Simulation summary

ZrIrSi, (100) film, about 13 Å thick, with Pb for the outermost Si; MS-B86bl; DOS within ~0.2 eV of EF: 0.722 states/eV per atom
LaRh2P2 in I4/mmm; BEEF-vdW; DOS within ~0.2 eV of EF: 0.441 states/eV per atom
hexagonal Mg₂Co₃Ga(101̄0) slab in P6₃/mmc, no. 194, slab thickness = 4.2 Å; PBEsol; DOS within ~0.2 eV of EF: 1.090 states/eV per atom; electron spin polarization in an energy window around EF: -60.78 %; max. atomic spin moment ms: 1.498 μ_B
monoclinic Fe₅Rh in C2/m, no. 12; r2SCAN; DOS within ~0.2 eV of EF: 0.479 states/eV per atom; electron spin polarization in an energy window around EF: -48.26 %; max. atomic spin moment ms: 2.965 μ_B
trigonal MgY₂Rh₃(101̄0) slab in P3̄m1, no. 164, slab thickness = 8.1 Å; r²SCAN+SOC; DOS within ~0.2 eV of EF: 0.431 states/eV per atom
Ir7Rh3 in C2/m, (010) surface, 7.6 Å film; LDA; DOS within ~0.2 eV of EF: 1.598 states/eV per atom
tetragonal SmNi₂Si₂(100) slab in I4/mmm, no. 139, slab thickness = 4.0 Å; PBEsol; DOS within ~0.2 eV of EF: 2.509 states/eV per atom; electron spin polarization in an energy window around EF: 67.12 %; max. atomic spin moment ms: 5.566 μ_B
tetragonal MoPt₅Cu₄(110) slab in P4/mmm, no. 123, slab thickness = 3.9 Å; HSE06; DOS within ~0.2 eV of EF: 0.661 states/eV per atom
hexagonal La₂CrAl₃(101̄0) slab in P6₃/mmc, no. 194, slab thickness = 14.8 Å; HSE06; DOS within ~0.2 eV of EF: 0.442 states/eV per atom; electron spin polarization in an energy window around EF: 4.75 %; max. atomic spin moment ms: 3.972 μ_B
tetragonal La₂AuGe(110) slab in P4/mmm, no. 123, slab thickness = 7.7 Å; r2SCAN; DOS within ~0.2 eV of EF: 0.686 states/eV per atom
trigonal SrCaAu₂Ga₂(112̄0) slab in P3̄m1, no. 164, slab thickness = 6.8 Å; PBEsol; DOS within ~0.2 eV of EF: 0.835 states/eV per atom
EuZn2Sn2 in P4/nmm, (100) surface, 6.8 Å film; PBEsol (remark: doubtful); DOS within ~0.2 eV of EF: 1.079 states/eV per atom
hexagonal TiRhGe(101̄0) slab in P6₃/mmc, no. 194, slab thickness = 11.2 Å; PBEsol; DOS within ~0.2 eV of EF: 0.777 states/eV per atom
rhombohedral Co₂Pd₂Ni(112̄0) slab in R3m, no. 160, slab thickness = 5.2 Å; r2SCAN; DOS within ~0.2 eV of EF: 0.806 states/eV per atom; electron spin polarization in an energy window around EF: -66.15 %; max. atomic spin moment ms: 2.094 μ_B
Nb2B3 in Cmcm, (001) surface, 9.3 Å film; HSE06; DOS within ~0.2 eV of EF: 0.230 states/eV per atom
MgRuGa in Amm2, (100) surface, 10.5 Å film; HSE06; DOS within ~0.2 eV of EF: 0.312 states/eV per atom
tetragonal MgSc₃Ir₂(110) slab in P4/mmm, no. 123, slab thickness = 4.4 Å; HSE06; DOS within ~0.2 eV of EF: 0.713 states/eV per atom
tetragonal V₅Al₄(110) slab in I4/mmm, no. 139, slab thickness = 18.4 Å; r2SCAN; DOS within ~0.2 eV of EF: 0.618 states/eV per atom
Hf₂TlC MAX phase(101̄0) slab, slab thickness = 8.6 Å; PBEsol; DOS within ~0.2 eV of EF: 0.566 states/eV per atom
In3Se2 in R-3m, (10-11) surface, 3.5 Å film; r²SCAN+D4; DOS within ~0.2 eV of EF: 0.433 states/eV per atom
Y4AgZn in P4/mmm, (110) surface, 12.5 Å film; HISS; DOS within ~0.2 eV of EF: 0.891 states/eV per atom
hexagonal HfMoSi(101̄0) slab in P6̄2m, no. 189, slab thickness = 6.1 Å; r²SCAN+SOC; DOS within ~0.2 eV of EF: 0.878 states/eV per atom
tetragonal Ta₂VW₃(110) slab in P4/mmm, no. 123, slab thickness = 4.5 Å; r2SCAN; DOS within ~0.2 eV of EF: 1.256 states/eV per atom
tetragonal TaNb₂(001) slab in I4/mmm, no. 139, slab thickness = 19.7 Å; HISS+SOC; DOS within ~0.2 eV of EF: 0.929 states/eV per atom